Relaxed structures from a DFT study of H2 adsorbed on Al/Rh-terminated RhAl(110) precovered with 6.9 Cl per nm²

They can include metastable forms and reference structures, such as a clean host or a free molecule. Learned potentials proposed many of the starting structures, and made any amorphous part.

A slab (Al32Cl7H2Rh32), relaxed in rev-vdW-DF2 with the first 32 atoms held:
73
Lattice="10.3569 0 0 -3.4523 9.7646 0 0 0 25" pbc="T T F"
Rh 0.863 1.221 6
Al 3.452 1.221 6
Rh 6.042 1.221 6
Al 8.631 1.221 6
Al 0 3.662 6
Rh 2.589 3.662 6
Al 5.178 3.662 6
Rh 7.768 3.662 6
Rh -0.863 6.103 6
Al 1.726 6.103 6
Rh 4.315 6.103 6
Al 6.905 6.103 6
Al -1.726 8.544 6
Rh 0.863 8.544 6
Al 3.452 8.544 6
Rh 6.042 8.544 6
Al 0 0 8.114
Rh 2.589 0 8.114
Al 5.178 0 8.114
Rh 7.768 0 8.114
Rh -0.863 2.441 8.114
Al 1.726 2.441 8.114
Rh 4.315 2.441 8.114
Al 6.905 2.441 8.114
Al -1.726 4.882 8.114
Rh 0.863 4.882 8.114
Al 3.452 4.882 8.114
Rh 6.042 4.882 8.114
Rh -2.589 7.324 8.114
Al 0 7.324 8.114
Rh 2.589 7.324 8.114
Al 5.179 7.324 8.114
Rh 0.879 1.219 10.213
Al 3.443 1.226 10.216
Rh 6.021 1.238 10.206
Al 8.638 1.214 10.209
Rh 7.784 3.646 10.204
Al -0.008 3.658 10.232
Rh 2.541 3.694 10.25
Al 5.17 3.661 10.208
Rh -0.852 6.098 10.205
Al 1.721 6.106 10.227
Rh 4.32 6.096 10.206
Al 6.9 6.101 10.201
Al -1.723 8.545 10.215
Rh 0.876 8.54 10.209
Al 3.453 8.546 10.207
Rh 6.039 8.552 10.216
Rh 2.519 0.027 12.196
Rh 4.354 2.41 12.193
Rh 9.426 2.452 12.207
Rh 5.968 4.926 12.172
Rh -2.541 7.261 12.179
Rh 2.527 7.371 12.192
Rh 4.368 9.717 12.177
Rh 0.792 4.92 12.338
Al 8.579 4.856 12.445
Al 5.179 0.02 12.495
Al 1.707 2.446 12.507
Al 6.884 2.436 12.493
Al 3.447 4.912 12.477
Al 5.167 7.328 12.547
Al -0.005 7.361 12.501
Al 6.9 9.754 12.611
H 1.165 4.595 13.997
H 0.464 5.151 14.03
Cl 7.143 4.207 14.347
Cl 6.608 0.534 14.364
Cl -0.162 1.524 14.432
Cl 3.165 2.773 14.381
Cl 3.47 6.425 14.378
Cl 6.666 7.832 14.37
Cl -0.169 8.696 14.416

A slab (Al32Cl7H2Rh32), relaxed in rev-vdW-DF2 with the first 32 atoms held:
73
Lattice="10.3569 0 0 -3.4523 9.7646 0 0 0 25" pbc="T T F"
Rh 0.863 1.221 6
Al 3.452 1.221 6
Rh 6.042 1.221 6
Al 8.631 1.221 6
Al 0 3.662 6
Rh 2.589 3.662 6
Al 5.178 3.662 6
Rh 7.768 3.662 6
Rh -0.863 6.103 6
Al 1.726 6.103 6
Rh 4.315 6.103 6
Al 6.905 6.103 6
Al -1.726 8.544 6
Rh 0.863 8.544 6
Al 3.452 8.544 6
Rh 6.042 8.544 6
Al 0 0 8.114
Rh 2.589 0 8.114
Al 5.178 0 8.114
Rh 7.768 0 8.114
Rh -0.863 2.441 8.114
Al 1.726 2.441 8.114
Rh 4.315 2.441 8.114
Al 6.905 2.441 8.114
Al -1.726 4.882 8.114
Rh 0.863 4.882 8.114
Al 3.452 4.882 8.114
Rh 6.042 4.882 8.114
Rh -2.589 7.324 8.114
Al 0 7.324 8.114
Rh 2.589 7.324 8.114
Al 5.179 7.324 8.114
Rh 0.858 1.225 10.216
Al 3.438 1.216 10.209
Rh 6.028 1.23 10.184
Al 8.617 1.23 10.233
Al -0.001 3.659 10.215
Rh 2.567 3.677 10.235
Al 5.179 3.675 10.211
Rh 7.768 3.665 10.203
Rh -0.857 6.099 10.205
Al 1.73 6.105 10.214
Rh 4.312 6.105 10.216
Al 6.894 6.113 10.217
Rh 0.861 8.543 10.204
Al -1.74 8.551 10.216
Al 3.439 8.554 10.232
Rh 6.017 8.561 10.222
Rh 2.493 0.067 12.203
Rh 7.624 0.101 12.234
Rh 4.358 2.409 12.162
Rh 9.401 2.533 12.21
Rh 5.951 4.945 12.205
Rh 2.474 7.379 12.209
Rh 7.654 7.404 12.191
Rh 0.829 4.908 12.258
Al 8.576 4.939 12.429
Al -0.072 7.361 12.426
Al 5.122 0.012 12.538
Al 10.301 0.058 12.497
Al 6.876 2.49 12.546
Al 5.109 7.355 12.494
Al 1.702 2.461 12.582
Al 3.429 4.896 12.57
H 1.194 4.642 13.943
H 0.495 5.166 13.949
Cl 3.365 3.087 14.348
Cl -1.651 6.623 14.311
Cl 5.346 9.024 14.301
Cl 0.186 1.992 14.39
Cl 6.734 3.851 14.418
Cl 3.36 6.46 14.385
Cl 0.319 9.403 14.404

A slab (Al32Cl7H2Rh32), relaxed in rev-vdW-DF2 with the first 32 atoms held:
73
Lattice="10.3569 0 0 -3.4523 9.7646 0 0 0 25" pbc="T T F"
Rh 0.863 1.221 6
Al 3.452 1.221 6
Rh 6.042 1.221 6
Al 8.631 1.221 6
Al 0 3.662 6
Rh 2.589 3.662 6
Al 5.178 3.662 6
Rh 7.768 3.662 6
Rh -0.863 6.103 6
Al 1.726 6.103 6
Rh 4.315 6.103 6
Al 6.905 6.103 6
Al -1.726 8.544 6
Rh 0.863 8.544 6
Al 3.452 8.544 6
Rh 6.042 8.544 6
Al 0 0 8.114
Rh 2.589 0 8.114
Al 5.178 0 8.114
Rh 7.768 0 8.114
Rh -0.863 2.441 8.114
Al 1.726 2.441 8.114
Rh 4.315 2.441 8.114
Al 6.905 2.441 8.114
Al -1.726 4.882 8.114
Rh 0.863 4.882 8.114
Al 3.452 4.882 8.114
Rh 6.042 4.882 8.114
Rh -2.589 7.324 8.114
Al 0 7.324 8.114
Rh 2.589 7.324 8.114
Al 5.179 7.324 8.114
Rh 0.856 1.228 10.184
Al 3.446 1.228 10.219
Rh 6.026 1.232 10.223
Al 8.613 1.219 10.22
Al -0.015 3.663 10.201
Rh 2.586 3.68 10.191
Rh 7.754 3.67 10.213
Rh -0.866 6.108 10.214
Al 1.733 6.101 10.23
Rh 4.317 6.106 10.225
Al 6.896 6.113 10.25
Al -1.731 8.541 10.184
Rh 0.88 8.54 10.194
Al 3.444 8.542 10.242
Rh 6.026 8.546 10.206
Al 5.164 3.663 10.252
Rh 2.515 0.008 12.138
Rh 7.656 0.068 12.225
Rh 4.173 2.476 12.247
Rh 9.395 2.489 12.168
Rh 0.854 4.817 12.195
Rh -2.611 7.423 12.206
Rh 2.485 7.355 12.243
Rh 5.943 4.933 12.253
Al 10.292 0.042 12.403
Al 1.671 2.431 12.428
Al 0.01 7.323 12.416
Al 5.149 -0.001 12.502
Al 6.864 2.469 12.52
Al 8.544 4.94 12.456
Al 5.19 7.344 12.489
Al 3.42 4.886 12.552
Cl 0.317 1.583 14.277
Cl -0.482 4.903 14.335
Cl -1.166 8.085 14.268
Cl 4.565 1.11 14.407
Cl 6.604 3.825 14.411
Cl 2.97 6.106 14.435
Cl 5.055 8.76 14.35
H 2.77 2.924 16.274
H 2.39 3.573 16.269

A slab (Al32Cl7H2Rh32), relaxed in rev-vdW-DF2 with the first 32 atoms held:
73
Lattice="10.3569 0 0 -3.4523 9.7646 0 0 0 25" pbc="T T F"
Rh 0.863 1.221 6
Al 3.452 1.221 6
Rh 6.042 1.221 6
Al 8.631 1.221 6
Al 0 3.662 6
Rh 2.589 3.662 6
Al 5.178 3.662 6
Rh 7.768 3.662 6
Rh -0.863 6.103 6
Al 1.726 6.103 6
Rh 4.315 6.103 6
Al 6.905 6.103 6
Al -1.726 8.544 6
Rh 0.863 8.544 6
Al 3.452 8.544 6
Rh 6.042 8.544 6
Al 0 0 8.114
Rh 2.589 0 8.114
Al 5.178 0 8.114
Rh 7.768 0 8.114
Rh -0.863 2.441 8.114
Al 1.726 2.441 8.114
Rh 4.315 2.441 8.114
Al 6.905 2.441 8.114
Al -1.726 4.882 8.114
Rh 0.863 4.882 8.114
Al 3.452 4.882 8.114
Rh 6.042 4.882 8.114
Rh -2.589 7.324 8.114
Al 0 7.324 8.114
Rh 2.589 7.324 8.114
Al 5.179 7.324 8.114
Rh 0.891 1.203 10.204
Al 3.456 1.224 10.231
Rh 6.031 1.222 10.208
Al 8.626 1.212 10.184
Al -0.005 3.666 10.213
Rh 2.585 3.67 10.213
Al 5.169 3.663 10.215
Rh 7.764 3.664 10.181
Rh -0.866 6.118 10.191
Rh 4.298 6.117 10.219
Al 6.897 6.102 10.198
Al -1.715 8.53 10.236
Rh 6.037 8.543 10.213
Rh 0.843 8.567 10.23
Al 1.701 6.118 10.251
Al 3.438 8.555 10.254
Rh 9.414 2.441 12.135
Rh 7.748 0.082 12.205
Rh 4.23 2.505 12.217
Rh 0.74 4.907 12.216
Rh 5.955 4.938 12.161
Rh 7.788 7.255 12.196
Rh 2.466 7.392 12.249
Rh 2.538 0.031 12.319
Al 1.7 2.468 12.445
Al 6.852 2.486 12.412
Al 8.59 4.865 12.443
Al -3.439 9.733 12.376
Al 5.184 0.023 12.512
Al 3.416 4.912 12.492
Al 5.098 7.364 12.51
Al -0.056 7.312 12.839
H 2.175 0.347 13.984
H -0.62 9.504 14.006
Cl 9.281 0.834 14.235
Cl 7.223 4.08 14.286
Cl 6.506 7.429 14.346
Cl 5.121 1.439 14.387
Cl 1.232 3.551 14.386
Cl 3.297 6.296 14.366
Cl -0.135 7.116 15.014

A slab (Al32Cl7H2Rh32), relaxed in rev-vdW-DF2 with the first 32 atoms held:
73
Lattice="10.3569 0 0 -3.4523 9.7646 0 0 0 22.5" pbc="T T F"
Rh 0.863 1.221 6
Al 3.452 1.221 6
Rh 6.042 1.221 6
Al 8.631 1.221 6
Al 0 3.662 6
Rh 2.589 3.662 6
Al 5.178 3.662 6
Rh 7.768 3.662 6
Rh -0.863 6.103 6
Al 1.726 6.103 6
Rh 4.315 6.103 6
Al 6.905 6.103 6
Al -1.726 8.544 6
Rh 0.863 8.544 6
Al 3.452 8.544 6
Rh 6.042 8.544 6
Al 0 0 8.114
Rh 2.589 0 8.114
Al 5.178 0 8.114
Rh 7.768 0 8.114
Rh -0.863 2.441 8.114
Al 1.726 2.441 8.114
Rh 4.315 2.441 8.114
Al 6.905 2.441 8.114
Al -1.726 4.882 8.114
Rh 0.863 4.882 8.114
Al 3.452 4.882 8.114
Rh 6.042 4.882 8.114
Rh -2.589 7.324 8.114
Al 0 7.324 8.114
Rh 2.589 7.324 8.114
Al 5.179 7.324 8.114
Rh 0.871 1.217 10.215
Al 3.435 1.214 10.221
Rh 6.027 1.237 10.203
Al 8.633 1.217 10.225
Al 5.18 3.648 10.223
Al -0.001 3.671 10.247
Rh 2.573 3.675 10.219
Rh 7.78 3.65 10.199
Rh -0.869 6.117 10.189
Al 1.731 6.105 10.208
Rh 4.334 6.096 10.193
Al 6.895 6.099 10.224
Al -1.729 8.533 10.239
Rh 0.87 8.546 10.207
Al 3.442 8.55 10.22
Rh 6.038 8.555 10.216
Rh 4.314 2.37 12.199
Rh 9.419 2.461 12.239
Rh 5.971 4.877 12.213
Rh 0.834 4.973 12.24
Rh 7.769 7.236 12.233
Rh 2.561 7.318 12.189
Rh 4.326 9.727 12.201
Rh -0.937 9.756 12.216
Al 1.658 2.476 12.434
Al -1.708 4.861 12.37
Al 3.487 4.861 12.393
Al 5.161 0.002 12.467
Al 6.886 2.429 12.479
Al -0.018 7.34 12.462
Al 5.147 7.326 12.454
Al 6.896 9.762 12.494
Cl 2.95 2.363 14.333
Cl 2.373 5.651 14.276
Cl -0.397 1.267 14.405
Cl 6.557 3.675 14.394
Cl 6.391 7.401 14.395
Cl -0.388 8.465 14.415
Cl 2.967 9.697 14.396
H -0.607 5.13 15.076
H -1.198 4.935 15.503

A slab (Al32Cl7Rh32), relaxed in rev-vdW-DF2 with the first 32 atoms held:
71
Lattice="10.3569 0 0 -3.4523 9.7646 0 0 0 25" pbc="T T F"
Rh 0.863 1.221 6
Al 3.452 1.221 6
Rh 6.042 1.221 6
Al 8.631 1.221 6
Al 0 3.662 6
Rh 2.589 3.662 6
Al 5.178 3.662 6
Rh 7.768 3.662 6
Rh -0.863 6.103 6
Al 1.726 6.103 6
Rh 4.315 6.103 6
Al 6.905 6.103 6
Al -1.726 8.544 6
Rh 0.863 8.544 6
Al 3.452 8.544 6
Rh 6.042 8.544 6
Al 0 0 8.114
Rh 2.589 0 8.114
Al 5.178 0 8.114
Rh 7.768 0 8.114
Rh -0.863 2.441 8.114
Al 1.726 2.441 8.114
Rh 4.315 2.441 8.114
Al 6.905 2.441 8.114
Al -1.726 4.882 8.114
Rh 0.863 4.882 8.114
Al 3.452 4.882 8.114
Rh 6.042 4.882 8.114
Rh -2.589 7.324 8.114
Al 0 7.324 8.114
Rh 2.589 7.324 8.114
Al 5.179 7.324 8.114
Rh 0.874 1.216 10.214
Al 3.436 1.214 10.221
Rh 6.027 1.237 10.201
Al 8.635 1.218 10.225
Al 5.18 3.648 10.221
Rh 2.572 3.676 10.223
Rh 7.782 3.651 10.202
Rh -0.869 6.116 10.192
Al 1.728 6.104 10.212
Rh 4.332 6.096 10.194
Al 6.896 6.099 10.222
Al -1.729 8.532 10.24
Rh 0.869 8.545 10.209
Al 3.441 8.55 10.22
Rh 6.038 8.554 10.216
Al 0 3.67 10.25
Rh 4.318 2.371 12.199
Rh 9.424 2.458 12.24
Rh 5.967 4.885 12.207
Rh 7.768 7.234 12.232
Rh 2.557 7.318 12.19
Rh 4.327 9.73 12.2
Rh -0.935 9.757 12.215
Rh 0.829 4.973 12.25
Al 1.662 2.475 12.441
Al -1.71 4.858 12.383
Al 3.486 4.862 12.398
Al 5.164 0.004 12.474
Al 6.884 2.435 12.478
Al -0.021 7.34 12.474
Al 5.144 7.329 12.455
Al 6.897 9.759 12.497
Cl 2.968 2.38 14.337
Cl 2.365 5.654 14.276
Cl -0.384 1.262 14.407
Cl 6.678 3.746 14.383
Cl 6.39 7.425 14.392
Cl -0.374 8.484 14.419
Cl 2.976 9.734 14.401
